Relaxed structures from a DFT study of a Si vacancy near the interface of HfO2/SiO2 on Si(001)

They can include metastable forms and reference structures, such as a clean host or a free molecule. Learned potentials proposed many of the starting structures, and made any amorphous part.

A periodic cell (H4Hf33O130Si121), relaxed in r2SCAN:
288
Lattice="10.8885 0 0 0 10.8885 0 1.0762 -0.3654 37.9438" pbc="T T T"
O 2.858 2.76 0.126
O 8.312 8.138 0.175
Si 9.465 9.283 0.244
Si 4.047 3.873 0.271
Si 1.602 1.758 0.406
Si 2.009 7.068 0.367
Si 4.108 9.412 0.412
Si 7.526 1.806 0.546
Si 7.213 6.983 0.484
Si 9.204 3.591 0.581
Si 0.239 8.166 1.529
Si 2.833 0.087 1.607
Si 5.689 2.782 1.629
Si 8.499 0.037 1.705
Si 3.038 5.48 1.706
Si 5.643 8.212 1.726
Si 0.112 2.782 1.849
Si 8.346 5.399 1.778
Si 4.282 1.405 2.983
Si 9.807 6.812 3.006
Si 1.51 9.575 2.965
Si 7.045 9.59 3.033
Si 6.966 4.095 3.116
Si 1.573 4.177 3.067
Si 4.35 6.825 3.106
Si 9.794 1.312 3.19
Si 2.894 8.235 4.32
Si 5.641 0.038 4.38
Si 8.369 2.716 4.448
Si 2.938 2.777 4.394
Si 8.405 8.185 4.367
Si 0.258 -0.025 4.502
Si 0.247 5.507 4.458
Si 5.683 5.458 4.463
Si 4.264 9.537 5.723
Si 1.616 1.398 5.801
Si 6.985 1.374 5.788
Si 9.747 4.114 5.789
Si 4.293 4.151 5.794
Si 7.035 6.83 5.77
Si 1.623 6.899 5.769
Si 9.732 9.514 5.801
Si 8.296 -0.057 7.128
Si 5.638 2.761 7.137
Si 3.228 5.802 7.113
Si 5.386 7.933 7.055
Si 2.962 0.011 7.157
Si 0.286 2.813 7.152
Si 8.371 5.471 7.163
Si 0.222 8.171 7.159
Si 9.715 1.37 8.449
Si 1.74 4.3 8.446
Si 6.863 9.393 8.447
Si 4.317 1.391 8.515
Si 6.901 4.191 8.514
Si 9.745 6.82 8.528
Si 1.664 9.444 8.51
Si 5.675 -0.012 9.842
Si 11.08 -0.042 9.819
Si 8.316 2.74 9.848
Si 2.972 2.83 9.818
Si 11.136 5.466 9.86
Si 5.484 5.579 9.899
Si 3.073 8.028 9.891
Si 8.321 8.166 9.853
Si 1.566 1.4 11.038
Si 9.7 4.095 11.163
Si 1.592 6.821 11.242
Si 6.96 6.816 11.229
Si 4.354 9.509 11.202
Si 9.683 9.535 11.237
Si 7.017 1.343 11.259
Si 4.316 4.114 11.299
Si 2.946 0.086 12.386
Si 11.059 2.656 12.421
Si 8.34 5.45 12.564
Si 2.946 5.5 12.64
Si 11.087 8.184 12.575
Si 8.324 -0.038 12.693
Si 5.68 2.709 12.657
Si 5.69 8.193 12.664
Si 1.508 4.031 13.731
Si 1.65 9.615 13.741
Si 4.266 1.304 13.923
Si 9.783 1.329 13.918
Si 9.718 6.817 13.93
Si 7.013 4.111 14.02
Si 4.244 6.918 14.056
Si 7.001 9.496 14.181
Si 2.611 2.509 15.075
Si 10.92 5.183 15.082
Si 0.547 0.185 15.173
Si 8.722 2.965 15.193
Si 3.263 8.775 15.222
Si 5.845 5.761 15.313
Si 5.079 10.406 15.251
Si 8.233 7.844 15.472
O 1.561 1.382 15.633
O 9.826 4.088 15.694
O 7.054 6.759 15.772
H 0.822 5.817 16.161
O 3.058 3.324 16.41
O 8.173 2.18 16.518
O 11.177 10.243 16.57
H 5.332 -0.038 16.652
O 5.109 5.396 16.721
O 2.47 8.654 16.686
O 8.903 8.092 16.96
Si 1.268 9.362 17.542
O 6.472 3.546 17.897
Si 7.856 2.712 18.014
Si 2.588 3.381 17.959
O 10.024 5.91 17.995
O 1.064 3.976 18.076
Si 5.31 4.645 18.128
Si 9.779 7.5 18.202
O 11.215 8.244 18.236
O 9.221 3.466 18.507
O 2.678 1.897 18.571
O 3.822 4.211 18.641
Si 10.497 4.492 18.649
O 1.952 10.263 18.698
O 7.444 1.498 18.973
O 5.945 5.574 19.295
Si 2.063 0.764 19.528
O 8.997 7.739 19.634
O 0.564 1.29 19.894
O 6.666 10.072 19.988
O 10.725 4.744 20.22
Si 7.532 0.546 20.261
O 9.128 0.261 20.442
Si 6.386 5.191 20.809
O 2.929 0.585 20.876
Si 10.389 1.04 21.059
O 7.831 4.535 21.081
Si 9.196 7.995 21.227
Hf 5.997 8.803 21.32
O 5.284 4.159 21.44
O 6.382 6.665 21.511
O 10.367 8.958 21.584
O 7.077 1.214 21.651
O 3.252 5.762 21.665
Hf 9.718 4.471 21.829
O 10.028 2.423 21.904
O 4.144 8.236 21.881
O 9.323 6.585 22.081
O 7.857 8.575 22.059
O 2.85 3.147 22.17
Si 3.888 4.369 22.195
O 1.547 7.699 22.153
O 11.043 0.286 22.339
Si 3.011 7.189 22.371
O 5.389 10.284 22.579
Hf 3.147 1.039 22.789
O 11.292 4.819 23.147
Hf 0.691 9.238 23.125
Hf 7.582 6.642 23.334
O 2.582 9.96 23.29
Hf 6.577 0.854 23.539
O 4.902 1.964 23.584
O 1.59 1.817 23.736
O 6.469 5.014 23.82
O 3.839 4.605 23.852
Hf 10.434 1.545 23.96
O 8.407 1.987 24.009
O 8.859 4.87 23.952
O 3.345 7.213 24.047
O 5.878 7.622 24.037
Hf 4.435 9.2 24.128
Hf 1.844 3.832 24.175
Hf 10.429 6.038 24.734
O 11.461 7.833 24.661
O 10.634 10.606 24.735
O 8.729 7.458 24.788
O 6.219 10.152 24.894
Hf 7.502 3.612 25.012
Hf 5.038 5.93 24.984
O 3.715 0.341 25.057
O 10.998 3.078 25.259
O 6.579 1.677 25.548
O 1.379 5.485 25.467
Hf 4.54 2.205 25.721
O 2.715 3.016 25.901
O 5.587 4.017 25.93
Hf 2.155 7.322 26.01
O 3.715 8.777 26.031
O 6.698 6.279 26.322
O 3.759 6.028 26.508
O 8.601 9.776 26.522
O 9.789 6.001 26.609
Hf 6.818 -0.239 26.758
O 1.454 0.78 26.849
Hf 8.297 7.592 26.783
Hf 10.52 10.425 26.789
O 7.995 3.763 26.904
O 1.28 9.125 26.867
Hf 3.019 10.479 26.903
O 9.923 1.458 27.033
Hf 0.938 2.72 27.159
O 4.689 0.896 27.352
O 6.494 8.822 27.556
Hf 6.508 4.921 27.89
O 9.973 7.951 28.018
O 1.943 6.908 28.07
O 7.264 1.139 28.192
O 10.388 3.919 28.201
O 2.239 3.797 28.32
Hf 8.875 2.501 28.376
O 4.904 3.674 28.454
Hf 3.378 5.477 28.494
O 8.022 6.178 28.546
Hf 9.955 5.861 28.749
O 5.223 6.395 28.846
O 2.772 9.725 28.865
O 10.619 10.339 28.873
Hf 0.834 8.518 28.975
Hf 5.596 1.885 29.203
O 0.925 1.873 29.346
O 7.298 3.477 29.402
Hf 5.763 8.335 29.387
O 5.407 10.492 29.659
O 3.726 1.513 29.897
O 11.068 6.944 30.111
Hf 2.355 2.977 30.202
O 9.278 1.888 30.271
O 2.905 5.119 30.381
O 7.378 8.206 30.366
Hf 3.603 10.369 30.519
Hf 10.899 0.497 30.583
O 9.537 4.674 30.737
O 4.402 8.477 30.887
O 0.924 9.369 30.883
O 5.85 2.51 31.235
Hf 7.927 3.253 31.392
O 1.942 0.866 31.605
O 1.054 3.696 31.653
Si 7.71 8.409 31.934
Si 10.576 4.512 31.955
O 3.502 3.387 32.072
O 7.072 4.935 32.075
Hf 11.164 7.875 32.135
O 9.172 7.85 32.196
O 9.879 0.098 32.272
O 2.395 7.218 32.256
O 7.46 9.958 32.303
Si 4.831 2.604 32.511
Hf 2.514 5.191 32.461
O 7.807 1.713 32.623
O 11.235 5.822 32.62
O 3.207 9.844 32.695
O 6.502 7.596 32.756
Si 8.405 0.252 32.914
O 4.259 1.121 32.881
O 4.724 5.95 32.945
Si 2.744 0.481 32.992
Hf 4.056 7.96 32.955
O 9.756 3.601 33.059
Si 6.374 5.944 33.093
O 5.445 3.318 33.843
O 11.192 8.728 33.924
O 1.926 0.783 34.316
O 2.436 5.212 34.423
O 8.258 0.069 34.537
O 7.183 5.84 34.507
Si 9.981 3.446 34.719
O 3.413 7.632 34.813
O 11.509 2.892 35.054
O 8.788 2.515 35.248
O 9.254 7.472 35.236
O 3.488 2.547 35.322
O 9.637 4.919 35.276
Si 1.956 1.967 35.436
Si 5.116 2.804 35.371
Si 2.439 6.469 35.439
Si 10.749 8.149 35.355
O 6.2 1.576 35.524
Si 8.484 6.064 35.47
Si 7.813 1.245 35.551
O 11.819 6.994 35.727
O 5.445 3.818 36.608
O 10.802 9.238 36.592
O 1.86 1.287 36.905
O 2.87 5.909 36.905
O 8.172 0.779 37.047
O 7.869 5.995 36.973
H 5.821 9.623 37.141
H 10.783 3.633 37.197
O 4.098 7.913 37.883

A periodic cell (H4Hf33O130Si121), relaxed in r2SCAN:
288
Lattice="10.8885 0 0 0 10.8885 0 1.0762 -0.3654 37.9438" pbc="T T T"
O 3.009 8.259 0.002
O 2.847 2.73 0.161
O 8.308 8.118 0.218
Si 4.027 3.853 0.309
Si 9.455 9.269 0.283
Si 1.585 1.735 0.439
Si 1.991 7.043 0.403
Si 7.195 6.972 0.516
Si 4.095 9.396 0.466
Si 7.502 1.798 0.596
Si 9.173 3.582 0.643
Si 0.233 8.149 1.571
Si 8.471 0.015 1.743
Si 2.82 0.07 1.664
Si 5.661 2.78 1.687
Si 3.009 5.446 1.756
Si 8.3 5.393 1.833
Si 5.625 8.189 1.775
Si 0.097 2.761 1.886
Si 4.256 1.407 3.047
Si 9.783 6.796 3.039
Si 1.527 9.53 3.03
Si 1.556 4.13 3.136
Si 7.017 9.572 3.086
Si 9.778 1.288 3.22
Si 6.909 4.11 3.188
Si 4.319 6.803 3.154
Si 5.602 0.025 4.431
Si 2.901 8.189 4.429
Si 8.394 8.168 4.409
Si 2.918 2.74 4.513
Si 8.339 2.707 4.457
Si 0.221 5.49 4.486
Si 0.26 10.835 4.526
Si 5.614 5.469 4.566
Si 6.959 1.379 5.798
Si 9.732 4.078 5.792
Si 7.031 6.829 5.825
Si 1.568 6.854 5.846
Si 4.261 9.535 5.829
Si 9.735 9.509 5.82
Si 1.603 1.289 5.911
Si 4.227 4.168 5.927
Si 8.377 0.031 7.109
Si 0.23 2.741 7.167
Si 5.593 2.718 7.171
Si 8.346 5.416 7.156
Si 11.046 8.129 7.209
Si 5.682 8.224 7.185
Si 2.943 5.649 7.332
Si 2.892 10.732 7.354
Si 4.283 1.339 8.549
Si 9.718 1.372 8.482
Si 6.963 4.077 8.506
Si 1.562 4.16 8.522
Si 9.669 6.77 8.525
Si 7.068 9.587 8.499
Si 4.348 7.091 8.769
Si 1.485 9.245 8.781
Si 2.941 2.784 9.836
Si 11.007 -0.054 9.863
Si 5.703 0.013 9.869
Si 8.332 2.709 9.876
Si 5.662 5.482 9.898
Si 11.048 5.462 9.882
Si 8.351 8.176 9.884
Si 1.497 7.085 10.916
Si 4.399 9.263 10.891
Si 1.57 1.33 11.046
Si 9.691 4.063 11.203
Si 6.985 1.383 11.286
Si 4.281 4.151 11.251
Si 7.036 6.784 11.261
Si 9.629 9.566 11.298
Si 2.986 10.766 12.191
Si 11.093 2.636 12.418
Si 2.905 5.696 12.4
Si 11.063 8.188 12.541
Si 5.623 2.749 12.645
Si 8.358 5.418 12.606
Si 5.688 8.18 12.585
Si 8.266 -0.005 12.701
Si 1.541 4.144 13.591
Si 1.666 9.595 13.688
Si 4.216 1.219 13.771
Si 9.768 1.327 13.889
Si 9.727 6.816 13.927
Si 6.989 4.097 14.041
Si 4.223 6.93 13.972
Si 6.971 9.502 14.145
Si 2.615 2.547 14.938
Si 10.95 5.188 15.042
Si 0.56 0.207 15.095
Si 8.737 2.958 15.18
Si 3.264 8.768 15.182
Si 5.052 10.413 15.197
Si 5.814 5.768 15.27
Si 8.215 7.856 15.438
O 1.496 1.488 15.491
O 9.862 4.078 15.643
O 7.011 6.79 15.71
H 0.868 5.781 16.131
O 3.065 3.308 16.311
O 8.219 2.166 16.515
O 11.245 10.286 16.513
H 5.294 0.023 16.582
O 5.089 5.436 16.694
O 2.487 8.645 16.657
O 8.873 8.085 16.937
Si 1.288 9.373 17.5
O 6.506 3.585 17.814
Si 2.598 3.359 17.867
Si 7.874 2.732 17.992
O 1.082 3.977 18.026
O 10.049 5.922 17.967
Si 5.317 4.65 18.079
Si 9.778 7.51 18.167
O 11.203 8.273 18.174
O 2.663 1.872 18.479
O 9.239 3.485 18.485
O 3.837 4.166 18.567
Si 10.524 4.501 18.616
O 1.958 10.252 18.684
O 7.428 1.554 18.982
O 5.931 5.558 19.275
Si 2.071 0.77 19.487
O 9.014 7.747 19.611
O 0.577 1.299 19.872
O 6.668 10.1 19.978
O 10.748 4.747 20.191
Si 7.535 0.575 20.251
O 9.134 0.287 20.413
O 2.946 0.621 20.836
Si 6.387 5.197 20.789
Si 10.398 1.056 21.037
O 7.837 4.549 21.06
Si 9.203 8.005 21.206
Hf 6.002 8.821 21.304
O 5.289 4.168 21.437
O 6.383 6.674 21.487
O 10.369 8.971 21.574
O 7.091 1.227 21.653
O 3.262 5.778 21.659
Hf 9.732 4.487 21.8
O 10.036 2.438 21.884
O 4.15 8.252 21.875
O 7.862 8.582 22.035
O 9.329 6.595 22.062
O 1.554 7.714 22.145
O 2.853 3.165 22.16
Si 3.894 4.385 22.191
O 11.047 0.3 22.32
Si 3.019 7.205 22.366
O 5.399 10.294 22.573
Hf 3.149 1.057 22.758
O 11.293 4.827 23.136
Hf 0.696 9.253 23.114
Hf 7.582 6.649 23.316
O 2.588 9.982 23.269
Hf 6.581 0.866 23.537
O 4.898 1.967 23.576
O 1.596 1.831 23.721
O 3.842 4.619 23.848
O 6.471 5.026 23.82
Hf 10.439 1.56 23.943
O 8.861 4.88 23.937
O 8.413 2 24.007
O 3.348 7.228 24.042
O 5.882 7.631 24.028
Hf 4.438 9.215 24.123
Hf 1.848 3.844 24.169
Hf 10.427 6.05 24.724
O 11.46 7.848 24.652
O 10.641 10.627 24.728
O 8.723 7.463 24.778
O 6.222 10.163 24.893
Hf 7.507 3.625 25.012
Hf 5.042 5.943 24.985
O 3.718 0.345 25.063
O 11.003 3.083 25.254
O 6.58 1.69 25.541
O 1.377 5.497 25.458
Hf 4.539 2.211 25.716
O 2.716 3.028 25.897
O 5.587 4.027 25.93
Hf 2.153 7.332 26.009
O 3.714 8.785 26.027
O 6.695 6.293 26.328
O 3.755 6.038 26.508
O 8.609 9.785 26.518
O 9.789 6.013 26.602
Hf 6.826 -0.228 26.757
Hf 8.3 7.599 26.778
Hf 10.527 10.442 26.787
O 1.461 0.793 26.857
O 7.993 3.773 26.908
O 1.28 9.136 26.869
Hf 3.024 10.487 26.908
O 9.927 1.471 27.043
Hf 0.938 2.732 27.158
O 4.689 0.912 27.355
O 6.498 8.84 27.566
Hf 6.507 4.932 27.894
O 9.972 7.956 28.022
O 1.936 6.915 28.069
O 7.263 1.152 28.192
O 10.388 3.932 28.205
O 2.24 3.804 28.323
Hf 8.875 2.513 28.384
O 4.904 3.689 28.464
Hf 3.376 5.488 28.497
O 8.024 6.186 28.549
Hf 9.956 5.874 28.752
O 5.22 6.411 28.85
O 2.774 9.731 28.872
O 10.621 10.348 28.874
Hf 0.832 8.528 28.981
Hf 5.594 1.895 29.211
O 0.921 1.885 29.359
O 7.297 3.486 29.411
Hf 5.763 8.35 29.397
O 5.404 10.506 29.669
O 3.723 1.525 29.905
O 11.064 6.955 30.12
Hf 2.352 2.989 30.209
O 9.272 1.892 30.278
O 2.897 5.133 30.386
O 7.375 8.222 30.383
Hf 3.599 10.38 30.53
Hf 10.895 0.505 30.59
O 9.537 4.675 30.755
O 4.407 8.492 30.903
O 0.92 9.378 30.891
O 5.85 2.515 31.251
Hf 7.925 3.26 31.403
O 1.939 0.875 31.616
O 1.057 3.705 31.669
Si 10.577 4.519 31.975
Si 7.709 8.421 31.952
O 3.506 3.403 32.077
O 7.071 4.939 32.096
O 9.172 7.86 32.209
Hf 11.163 7.886 32.151
O 9.881 0.107 32.286
O 2.395 7.231 32.271
O 7.463 9.968 32.33
Si 4.829 2.614 32.527
Hf 2.515 5.202 32.472
O 7.813 1.725 32.641
O 11.236 5.834 32.631
O 3.202 9.854 32.711
O 6.504 7.604 32.774
Si 8.41 0.263 32.937
O 4.25 1.134 32.897
Si 2.737 0.491 33.005
O 4.723 5.961 32.958
Hf 4.054 7.971 32.972
O 9.765 3.61 33.086
Si 6.374 5.952 33.111
O 5.432 3.325 33.868
O 11.185 8.727 33.949
O 1.918 0.791 34.33
O 2.437 5.219 34.436
O 7.18 5.848 34.528
O 8.265 0.084 34.562
Si 9.98 3.453 34.747
O 3.415 7.635 34.832
O 11.503 2.895 35.096
O 8.784 2.526 35.276
O 9.634 4.926 35.304
O 9.25 7.475 35.266
O 3.48 2.544 35.353
Si 5.107 2.804 35.397
Si 10.747 8.147 35.382
O 6.197 1.579 35.539
Si 1.949 1.962 35.465
Si 8.477 6.068 35.496
Si 2.442 6.47 35.459
Si 7.811 1.256 35.579
O 11.821 6.994 35.749
O 5.43 3.804 36.648
O 10.795 9.225 36.63
O 1.853 1.271 36.93
O 2.871 5.905 36.925
O 7.857 5.996 36.998
O 8.154 0.799 37.083
H 5.809 9.599 37.192
H 10.729 3.638 37.255

A periodic cell (H4Hf33O130Si121), relaxed in r2SCAN:
288
Lattice="10.8885 0 0 0 10.8885 0 1.0762 -0.3654 37.9438" pbc="T T T"
O 2.863 2.747 0.116
O 8.337 8.124 0.18
Si 9.478 9.284 0.238
Si 4.044 3.872 0.259
Si 1.601 1.754 0.4
Si 2.018 7.067 0.352
Si 4.109 9.413 0.406
Si 7.526 1.823 0.544
Si 7.221 6.982 0.482
Si 9.203 3.601 0.587
Si 0.258 8.165 1.525
Si 2.827 0.078 1.611
Si 5.689 2.809 1.633
Si 8.507 0.046 1.681
Si 3.036 5.475 1.693
Si 5.647 8.215 1.719
Si 0.115 2.786 1.849
Si 8.336 5.397 1.797
Si 4.276 1.419 2.956
Si 9.822 6.804 2.985
Si 1.523 9.558 2.988
Si 7.059 9.603 3.002
Si 1.577 4.179 3.062
Si 4.347 6.815 3.09
Si 9.794 1.312 3.183
Si 6.948 4.119 3.157
Si 5.637 0.045 4.34
Si 8.414 8.183 4.331
Si 2.95 2.777 4.39
Si 2.936 8.215 4.36
Si 0.245 -0.042 4.505
Si 8.354 2.706 4.457
Si 0.25 5.515 4.456
Si 5.662 5.513 4.519
Si 4.408 9.473 5.691
Si 6.974 1.337 5.788
Si 1.638 1.364 5.77
Si 4.281 4.141 5.815
Si 9.727 4.131 5.762
Si 1.625 6.88 5.794
Si 6.98 6.984 5.757
Si 9.706 9.496 5.801
Si 3.039 -0.048 7.129
Si 0.221 2.736 7.141
Si 5.646 2.741 7.131
Si 8.326 5.546 7.139
Si 8.188 10.713 7.145
Si 3.089 5.651 7.177
Si 0.214 8.171 7.156
Si 9.647 1.293 8.438
Si 4.328 1.369 8.508
Si 7.002 4.112 8.485
Si 1.642 4.188 8.458
Si 9.743 6.817 8.527
Si 6.725 9.213 8.503
Si 1.597 9.533 8.486
Si 4.588 7.104 8.553
Si 11.05 -0.019 9.802
Si 8.347 2.701 9.823
Si 2.965 2.794 9.814
Si 5.667 -0.035 9.854
Si 11.117 5.445 9.86
Si 5.679 5.483 9.88
Si 8.329 8.141 9.879
Si 2.985 8.217 9.877
Si 1.555 1.393 11.046
Si 7.028 1.332 11.247
Si 9.696 4.077 11.169
Si 1.603 6.821 11.197
Si 9.688 9.538 11.236
Si 4.321 4.116 11.255
Si 7.02 6.789 11.28
Si 4.329 9.567 11.256
Si 2.938 0.119 12.426
Si 11.063 2.659 12.42
Si 5.681 2.719 12.628
Si 8.372 5.434 12.601
Si 2.969 5.516 12.6
Si 5.684 8.183 12.646
Si 11.106 8.174 12.55
Si 8.33 -0.04 12.686
Si 1.53 4.041 13.702
Si 1.647 9.611 13.743
Si 4.28 1.331 13.934
Si 9.788 1.326 13.916
Si 9.757 6.815 13.936
Si 7.018 4.096 14.025
Si 4.252 6.917 14.051
Si 7.004 9.487 14.161
Si 2.623 2.526 15.068
Si 10.952 5.179 15.082
Si 0.552 0.188 15.17
Si 8.735 2.961 15.191
Si 3.267 8.778 15.214
Si 5.087 10.409 15.235
Si 5.853 5.757 15.303
Si 8.246 7.844 15.457
O 1.573 1.39 15.608
O 9.849 4.081 15.678
O 7.071 6.752 15.748
H 0.862 5.783 16.17
O 3.045 3.348 16.405
O 8.197 2.179 16.523
H 5.351 -0.05 16.64
O 11.19 10.262 16.577
O 5.118 5.408 16.716
O 2.481 8.663 16.683
O 8.907 8.097 16.949
Si 1.278 9.37 17.54
O 6.482 3.554 17.88
Si 7.865 2.72 18.012
Si 2.591 3.39 17.957
O 10.03 5.918 17.984
O 1.068 3.983 18.088
Si 5.318 4.65 18.12
Si 9.784 7.508 18.192
O 11.221 8.251 18.226
O 9.226 3.478 18.51
O 2.683 1.901 18.558
O 3.832 4.213 18.636
Si 10.501 4.504 18.649
O 1.963 10.264 18.701
O 7.444 1.512 18.974
O 5.952 5.576 19.289
Si 2.072 0.771 19.522
O 9.003 7.746 19.625
O 0.572 1.296 19.888
O 6.67 10.08 19.983
O 10.724 4.766 20.219
Si 7.537 0.554 20.256
O 9.134 0.269 20.433
Si 6.388 5.197 20.805
O 2.938 0.598 20.871
Si 10.394 1.047 21.051
O 7.831 4.541 21.081
Si 9.199 8.002 21.219
Hf 5.999 8.811 21.313
O 5.285 4.165 21.435
O 6.383 6.672 21.505
O 7.085 1.218 21.649
O 10.369 8.966 21.578
O 3.254 5.769 21.659
Hf 9.719 4.478 21.827
O 10.033 2.431 21.895
O 4.146 8.244 21.875
O 9.324 6.593 22.076
O 1.549 7.707 22.147
O 7.86 8.582 22.05
O 2.85 3.155 22.166
Si 3.889 4.377 22.19
O 11.047 0.293 22.331
Si 3.014 7.197 22.365
O 5.391 10.291 22.574
Hf 3.15 1.047 22.784
O 11.293 4.827 23.143
Hf 0.693 9.246 23.118
Hf 7.584 6.65 23.328
O 2.584 9.968 23.283
Hf 6.58 0.861 23.535
O 4.904 1.972 23.579
O 1.591 1.825 23.731
O 3.841 4.613 23.847
O 6.471 5.022 23.814
O 8.861 4.878 23.947
Hf 10.436 1.552 23.953
O 8.41 1.996 24.003
O 3.347 7.22 24.041
O 5.88 7.63 24.031
Hf 4.437 9.207 24.122
Hf 1.846 3.84 24.17
Hf 10.431 6.045 24.729
O 11.463 7.841 24.655
O 10.634 10.614 24.728
O 8.73 7.466 24.782
O 6.22 10.159 24.889
Hf 7.504 3.62 25.007
Hf 5.041 5.937 24.978
O 3.717 0.349 25.051
O 10.999 3.085 25.253
O 6.582 1.684 25.543
O 1.38 5.492 25.463
Hf 4.542 2.212 25.716
O 2.717 3.022 25.895
O 5.588 4.024 25.925
Hf 2.157 7.329 26.004
O 3.716 8.785 26.025
O 6.699 6.285 26.317
O 3.76 6.036 26.501
O 8.602 9.782 26.517
O 9.789 6.007 26.603
Hf 6.819 -0.232 26.753
O 1.455 0.787 26.842
Hf 8.298 7.599 26.777
Hf 10.521 10.432 26.783
O 7.996 3.77 26.9
O 1.28 9.132 26.861
Hf 3.02 10.486 26.898
O 9.923 1.464 27.027
Hf 0.938 2.727 27.152
O 4.69 0.902 27.346
O 6.495 8.828 27.551
Hf 6.509 4.928 27.885
O 9.973 7.957 28.012
O 1.945 6.916 28.063
O 7.266 1.145 28.187
O 10.389 3.925 28.196
O 2.239 3.803 28.312
Hf 8.876 2.507 28.371
O 4.904 3.68 28.447
Hf 3.379 5.483 28.486
O 8.022 6.185 28.541
Hf 9.954 5.866 28.743
O 5.224 6.401 28.841
O 2.771 9.732 28.859
O 10.619 10.346 28.866
Hf 0.834 8.524 28.968
Hf 5.596 1.891 29.197
O 0.924 1.878 29.339
O 7.298 3.483 29.397
Hf 5.764 8.34 29.382
O 5.408 10.498 29.653
O 3.726 1.519 29.89
O 11.069 6.949 30.104
Hf 2.355 2.982 30.193
O 9.278 1.893 30.266
O 2.905 5.125 30.373
O 7.379 8.216 30.363
Hf 3.603 10.375 30.513
Hf 10.898 0.502 30.577
O 9.536 4.679 30.73
O 4.403 8.483 30.881
O 0.922 9.374 30.876
O 5.849 2.514 31.229
Hf 7.927 3.257 31.387
O 1.941 0.87 31.598
O 1.053 3.7 31.644
Si 10.575 4.517 31.948
Si 7.71 8.414 31.931
O 3.5 3.392 32.061
O 7.074 4.939 32.072
Hf 11.164 7.879 32.128
O 2.394 7.223 32.247
O 9.172 7.853 32.191
O 9.88 0.104 32.268
O 7.461 9.962 32.305
Si 4.828 2.608 32.502
Hf 2.512 5.196 32.451
O 7.806 1.718 32.618
O 11.234 5.826 32.613
O 3.206 9.848 32.689
O 6.501 7.6 32.751
Si 8.407 0.258 32.913
O 4.256 1.126 32.875
O 4.724 5.955 32.937
Hf 4.055 7.964 32.947
Si 2.742 0.485 32.985
O 9.757 3.604 33.051
Si 6.374 5.948 33.089
O 5.439 3.325 33.834
O 11.193 8.731 33.917
O 1.921 0.786 34.308
O 2.436 5.212 34.413
O 8.261 0.079 34.537
O 7.182 5.847 34.504
Si 9.978 3.451 34.712
O 3.41 7.634 34.803
O 11.502 2.893 35.054
O 8.78 2.528 35.241
O 9.253 7.479 35.231
O 3.481 2.55 35.314
O 9.639 4.927 35.264
Si 10.751 8.149 35.347
Si 1.951 1.968 35.43
Si 5.109 2.808 35.361
Si 2.438 6.469 35.427
Si 7.807 1.257 35.546
O 6.192 1.579 35.51
Si 8.485 6.069 35.464
O 11.818 6.991 35.717
O 5.439 3.821 36.597
O 10.808 9.237 36.584
O 1.857 1.287 36.899
O 2.873 5.908 36.891
O 8.156 0.804 37.047
O 7.879 5.995 36.97
H 5.821 9.638 37.141
H 10.771 3.669 37.207
O 4.108 7.91 37.866
